crystal  system  theory  remark  ²³Na isotropic hyperfine coupling constant [MHz]  axial component (A∥ − A_iso)/2 of the sodium-23 hyperfine tensor [MHz]
m-HfO2  Hf-site Na, charge -2, spin 1/2, about C1 symmetry, nucleus: Na with 7 O at 2.20 to 2.45 Å, part of the defect, 2.36 Å from the atom with the most spin  DD-PBE0 on HSE06 geometries  this charge is never the stable one; the isotropic part lacks core polarization  3.72  3.38
low quartz (SiO2)  Na interstitial, charge 0, spin 1/2, about C1 symmetry, nucleus: Na with 6 O at 2.18 to 2.42 Å, part of the defect, 2.71 Å from the atom with the most spin  HSE06  this charge is never the stable one; the isotropic part lacks core polarization  7.39  0.46